Formula	Space group	System	Method	Remark	Result
4H-carborundum	-	interstitial hydrogen atom next to silicon-site vanadium, most stable geometry for each charge state	r2SCAN	not checked against measurements	trap level E<sub>t</sub> − E<sub>v</sub> (2+/+) 0.55 eV; shift per unit pressure of the (+2/+1) defect level measured from the valence band edge, E<sub>T</sub> − E<sub>V</sub> 2 meV/GPa; pressure coefficient of E<sub>C</sub> − ε(+2/+1) 0 meV/GPa
gaseous HfCp(OMe)3	-	name: (cyclopentadienyl)trimethoxohafnium	binary-encounter-Bethe (BEB) theory on G0W0 levels//ωB97X-D3(BJ)	not checked against measurements	total electron-impact ionization cross section at 10 eV 0.335 Å²; total electron-impact ionization cross section at 12 eV 1.85 Å²; total electron-impact ionization cross section at 15 eV 4.71 Å²; total electron-impact ionization cross section at 20 eV 11.4 Å²; total electron-impact ionization cross section at 30 eV 21.0 Å²; total electron-impact ionization cross section at 50 eV 29.2 Å²
wurtzite aluminium nitride	-	(Zr<sub>Al</sub>–B<sub>Al</sub>) defect complex, charge 0, spin 1/2, about C1 symmetry, nucleus: Al with 4 N at 1.87 to 1.94 Å, 2.89 Å from the atom with the most spin	PBEsol on HSE06 geometries	-	²⁷Al C<sub>Q</sub> -4.39 MHz; local spin population from Voronoi analysis 0.061 electrons
hexagonal lanthanum sesquioxide	-	(Ge<sub>La</sub>–Al<sub>La</sub>) defect complex, charge -3, atom: Ge with 2 O at 1.96 to 2.09 Å and 1 La at 3.24 Å, part of the defect	r2SCAN ΔSCF	such values missed their lab check	Ge 2p binding energy minus that of germanium substituting for lanthanum in charge state +1 -2.76 eV; initial-state Ge 2p binding-energy shift with respect to the Ge_La defect with charge +1 -1.91 eV; final-state screening term in ΔE<sub>B</sub>(Ge 2p) relative to Ge_La(q = +1) -0.85 eV
TS for gas-phase activation of SiHCl<sub>3</sub> by Pt(CH<sub>3</sub>)<sub>2</sub> via oxidative addition to form PtH(SiCl<sub>3</sub>)(CH<sub>3</sub>)<sub>2</sub>	-	step 2 of 2 on the singlet surface	ωB97X-D3(BJ)	-	Si-H bond length (bond that breaks during the reaction) 1.75 Å; bond order (Mayer) of the Si–H bond broken on going from reactants to products 0.41; r_Pt–Si (bond formed during the reaction) 2.28 Å; MBO(Pt–Si) for the bond formed during the reaction 0.86; r_Pt–H (bond formed during the reaction) 1.67 Å; MBO(Pt–H) for the bond formed during the reaction 0.50
nickel monosilicide	#62	defect pair of platinum and off-center nitrogen, each replacing one nickel atom,, MnP structure, 96-atom host supercell, relaxed distance 3.44 Å, ideal site distance 2.65 Å, no common host neighbors, N with 3 Si and 1 Ni neighbors	PBEsol on rescaled r2SCAN geometries	not checked against measurements; may include binding to the vacancy beside N	E<sub>b</sub> (positive if bound) 0.324 eV
amorphous gallium zinc oxide with an atomic Ga:Zn ratio of 5:1	-	Ga atom (bonded to 5 O; 3.66 Å from the defect) at an O vacancy holding one H (charge -1; as H on metal; the missing O was bonded to 3 Ga; nearest metals Ga at 1.5 Å, Ga at 1.5 Å, Ga at 1.8 Å, Ga at 3.3 Å and Ga at 3.5 Å)	LAK on r2SCAN geometries	such values missed their lab check; a learned potential made the glass; metals trap two of the electrons; the sign means little, as η is near 1	C_Q(⁷¹Ga) 7.6 MHz
clean diamond(001)-2×1	-	neutral Sn atom on C's site, 1.01 nm² cell	r2SCAN+rVV10	this method missed its lab check; includes a rearrangement of the surface; its electronic state is in doubt; other bonds change too	segregation energy to the 2nd atomic layer from the 9th (negative = energetically favored) -9.95 eV
interstitial H atom near the interface of a Si<sub>2</sub>N<sub>2</sub>O layer on Si(001)	-	5.6 Å into the Si from interface 1, bonded to 2 Si at charge +1, bonded to 1 Si at charge -1	HISS	one site in one model; a metastable level in HSE06; its depth differs with its charge; the same calculation in HSE06 missed its lab check	E(0/-1) − E<sub>V</sub>, with E<sub>V</sub> of Si 0.97 eV
niobium disilicide	#180	ruthenium diffusion by exchange with a vacancy, substitutional on the Nb site, paired with V_Nb	RPBE on r2SCAN geometries	the same calculation in r2SCAN missed its lab check; an upper bound	activation energy for diffusion with a frozen-in vacancy concentration 4.54 eV
surface-bound atomic oxygen on tungsten (100)	-	oxygen in the energetically favored site, area density 1.2 nm⁻²	BEEF-vdW on rescaled rev-vdW-DF2 geometries	the same calculation in rev-vdW-DF2 missed its lab check on pure metals	adsorption energy of O relative to H<sub>2</sub>O(g) − H<sub>2</sub>(g) (negative = exothermic) -1.74 eV
vanadium(III) nitride	#225	under (110)[1-10] shear, all other stress components relaxed	r2SCAN	in r2SCAN the structure is unstable, or nearly so, even before it's strained; run without spin, though a magnetic state lies lower at the highest stress	smallest vanadium–nitrogen separation at maximum stress between atoms that were neighbours at zero strain 1.93 Å; longest V-N distance at maximum stress among pairs that are neighbours in the undeformed lattice 2.35 Å
second transition state in the aqueous cleavage of the Si-O bond of Si(OSiH3)(CH3)2-OSiH3 (a cluster model of a low-k organosilicate) by HF2⁻ with NH4⁺	-	3 further explicit waters, etchant at 1 mol/L, its parts already together, associative path; at this point: Si-O breaks and 2 H transfers	ωB97M-V/SMD//B3LYP-D4	-	Wiberg index of the scissile Si–O bond to the leaving group 0.40; IAO charge on the central Si atom 1.68 e; IAO partial charge of the leaving oxygen atom -0.92 e
the gas-phase dissociative electron attachment e⁻ + SiEt3Cl → SiEt3⁻ + Cl	-	-	CCSD(T)//ωB97X-D3(BJ)	not checked against measurements	0 K thermochemical threshold energy 4.01 eV
amorphous indium zinc oxide with an atomic In:Zn ratio of 5:1	-	O atom (bonded to 4 In; 2.52 Å from the defect) at interstitial H (charge -1; as H on metal; nearest metals In at 1.8 Å, In at 2.3 Å, In at 2.5 Å, In at 3.1 Å and In at 3.1 Å)	HSE06 on r2SCAN geometries	such values missed their lab check; a learned potential made the glass; usually not the lowest form at this charge; includes a lasting rearrangement of the glass	electric quadrupole coupling constant C_Q of the O-17 nucleus -1.54 MHz
HNMe2 adsorbed on β-Si3N4(0001) with 6.0 Cl and 6.0 NH per nm²	-	undissociated, 0.67 molecules/nm²	r2SCAN+rVV10	-	net charge of the adsorbed species by Bader partitioning 0.01 e; change in vacuum level on adsorption -0.21 eV
monoclinic zirconium(IV) oxide	#14	(F<sub>i</sub>–Al<sub>Zr</sub>) defect complex, charge -1, spin 1/2, about C1 symmetry, nucleus: O with 1 O at 2.07 Å and 3 Zr at 2.09 to 2.18 Å, 2.07 Å from the atom with the most spin	DD-PBE0 on HSE06 geometries	this charge is never the stable one	isotropic part of the ¹⁷O hyperfine tensor -50.0 MHz; uniaxial hyperfine constant b of the oxygen-17 nucleus (A∥ = a + 2b) -59.7 MHz; ¹⁷O quadrupolar coupling constant C<sub>Q</sub> -4.00 MHz; local spin population from Voronoi analysis 0.357 electrons
amorphous indium gallium zinc oxide with an atomic ratio of In:Ga:Zn = 3:2:1	-	random O atom, no defects introduced	LAK with a full core hole on r2SCAN geometries	such values missed their lab check; a learned potential made the glass	site-averaged O K-edge XANES onset energy (64 sites, 0.25 Mb cross-section criterion, 1 eV broadening, energy scale aligned with the measured ZnO peak) 531.91 eV; O K-edge onset (σ = 0.25 Mb, 1 eV broadening, calibrated to expt. ZnO peak, min. of 64 sites) 530.76 eV; highest O K-edge XAS onset energy among 64 sites (at a cross section of 0.25 Mb, broadened by 1 eV, aligned to the experimental ZnO peak) 532.93 eV; O K-edge onset std. dev. (1σ, 64 sites) 0.46 eV; mean O K-edge onset energy of the 16 sites coordinated by 2 In and 1 Ga (at a cross section of 0.25 Mb, 1 eV broadening, aligned to the experimental ZnO peak) 531.81 eV; mean O K-edge onset energy of the 6 sites coordinated by 2 In and 2 Ga (at a cross section of 0.25 Mb, 1 eV broadening, aligned to the experimental ZnO peak) 532.28 eV
GaAlAs<sub>2</sub> in the P-4m2 structure with 12.5% Cd occupancy of the Al sublattice (1.4×10²¹ cm⁻³)	-	ordered alloy phase, periodic dopants in the neutral charge state, undoped r2SCAN lattice vectors, spin-orbit effects omitted	TASK on r2SCAN geometries	not checked against measurements	free-hole-to-acceptor ratio p/N<sub>A</sub> 1
polar Pca2₁ phase of HfO<sub>2</sub> with 3.12 cat.% Sr and 3.12 cat.% W	-	zero external stress, random alloy modelled by one Hf<sub>30</sub>SrWO<sub>64</sub> SQS	r2SCAN+rVV10	-	density 10.334 g cm⁻³; effective polar phonon frequency 301 cm^-1
freestanding (001)-oriented ZrO<sub>2</sub> thin film 6 cation layers thick, cut from the ferroelectric orthorhombic Pca2_1 phase	-	polar axis: c, cell: 1x2 (53 Å²), adsorbates per cell: 2 each of OH⁻ (positive face) and H⁺ (negative face), dopants per cell: 2 Ga on Zr sites (middle layers), O vacancies per cell: 1	r2SCAN+rVV10	not checked against measurements; the doped film is only metastable	effective coordination number averaged over Ga sites 4.1; avg. bond length (Ga) 1.914 Å; average Bader charge of Ga 1.94 e; d<sub>min</sub>(Ga–Ga) 5.24 Å; shortest Ga–V_O distance 2.17 Å; average change in host bond vectors far from the dopant sites 0.15 Å
diamond cubic Si	Fd-3m	Al on Si's site next to interstitial Ni, charge -1, Cs symmetry	RPBE at r2SCAN's lattice	-	Al–Si separation averaged over 2 neighbours of the defect's aluminum atom (64-site supercell, single-k-point sampling) 2.389 Å
hafnium(IV) oxide	#29	(Zr<sub>Hf</sub>–F<sub>O</sub>) defect complex, charge 0, spin 1/2, on the O site with 3 Hf at a mean 2.10 Å, about C1 symmetry, nucleus: F with 1 Zr at 2.21 Å, 2 Hf at 2.24 to 2.26 Å and 1 O at 2.45 Å, part of the defect, 2.21 Å from the atom with the most spin	r2SCAN on HSE06 geometries	the electron may be partly the host's own	local spin population from Voronoi analysis 0.017 electrons
GaN(0001) at an F coverage of 3/4 relative to the outermost Ga atoms	-	recoil ejection of Ga from the surface, kick along the outward normal to Ga, 3 Ga-N and 2 Ga-F bonds to the surface, 1.78 Å below the highest atom, 1.05 nm² cell at 0 K	r2SCAN+rVV10 on r2SCAN geometries	not checked against measurements	frozen-geometry removal energy E<sub>rem</sub> of neutral Ga 10.82 eV
Q³ α-cristobalite SiO<sub>2</sub>(101) surface (4.9 SiOH nm⁻²)	-	band of the Si-O stretch of OH bonded to Hf and Si (one mode per cell) at the reacting site after the step Hf-O-H* + SiH(NMe2)3 → Hf-O-SiH(NMe2)2* + HNMe2 (earlier: HfCl4 binds at O-H and loses Cl as HCl, then H2O replaces the grafted group's Cl with OH, releasing HCl (three times)), in-plane cell area of 1.6 nm²	r2SCAN+rVV10	the product may have lower forms	mean length of the bonds involved in the stretch 1.668 Å; bond-projected interatomic force constant in Cartesian coordinates 20.0 eV/Å²
single Co adatom on Co(0001) with 25% of the surface-layer atoms replaced by Cr	-	-	RPBE	the added element's arrangement is assumed	d(ad–Co), shortest, most stable site 2.29 Å; height h at the preferred adsorption site, above the top atom of the clean surface 1.54 Å; Bader partial charge at the energetically preferred site 0.01 e; size of the adatom's Hirshfeld spin moment at its lowest-energy binding site 2.10 μB
bare Rh(111)	-	Cl atom (bonded to W) of intact adsorbed WCl5, coverage 1.01 per nm²	PBEsol ΔSCF on r2SCAN+rVV10 geometries	not checked against measurements; includes a rearrangement of the slab; may be in another magnetic state; at best metastable, as a reacted form is lower; a charge-transfer final state, so the main line may lie higher	ΔBE(Cl 2p3/2) vs. Cl bonded to H in HCl(g) (adsorbate-free surface work function Φ added) -4.33 eV
amorphous indium gallium zinc oxide with an atomic ratio of In:Ga:Zn = 1:4:1	-	O atom (bonded to 3 Ga at 1.84 to 1.95 Å), defect-free, melt-quenched sample 5	LAK on r2SCAN geometries	such values missed their lab check; a learned potential made the glass	electric quadrupole coupling constant C_Q of the O-17 nucleus 5.58 MHz
reaction NiCp2(g) + 20 N2O(g) → Ni(s) + 10 CO2(g) + 5 H2(g) + 20 N2(g)	-	-	optB88-vdW//rev-vdW-DF2	this method missed its lab check, putting depositions too far uphill	electronic energy change of the reaction, ΔE -49.10 eV; reaction Gibbs energy at 200 °C with all gaseous species at partial pressures of 1 bar -60.11 eV; reaction Gibbs energy at 300 °C with all gaseous species at partial pressures of 1 bar -62.05 eV; reaction Gibbs energy at 400 °C with all gaseous species at partial pressures of 1 bar -64.04 eV
iridium(IV) oxide	#136	point defect Sb<sub>i</sub>	r2SCAN	not checked against measurements; it pushes an atom of Ir off its site	heat of solution of Sb from bulk antimony 4.93 eV
dissociation of CH<sub>2</sub>N* into HCN* and H* on the Al-terminated θ-CuAl<sub>2</sub>(001) surface precovered with 8.2 N atoms/nm²	-	in-plane cell area 1.46 nm²	harmonic transition-state theory on RPBE//rev-vdW-DF2	the surface itself rearranges; the layer rearranges into a higher form than its reference, and a lower one may exist; the layer has a lower arrangement that the search missed; the search may have missed a lower arrangement of the layer; may include a further rebuilding of the surface	log10 of the forward rate constant in s⁻¹ at 200 °C 1.6; log10 of the forward rate constant in s⁻¹ at 300 °C 3.6; log10 of the forward rate constant in s⁻¹ at 400 °C 5.0
CoCl<sub>2</sub>(10-14) plus one CoCl<sub>2</sub> unit	-	ligand transfer Cl* + H(Me2amd) → Me2amd* + HCl (Me2amd = N,N'-dimethylacetamidinate), which hands Me2amd to the added Co atom (originally bonded to 4 Cl), surface area of 1.49 nm² per cell	r2SCAN+rVV10	this method missed its lab check on barriers	activation energy from the adsorbed state 1.67 eV; E<sub>TS</sub> − E<sub>separated</sub> reactants -0.63 eV; E<sub>a</sub>,rev (from the adsorbed products) 0.45 eV; overall activation barrier including product desorption (maximum energy increase from any state to a subsequent one) 1.80 eV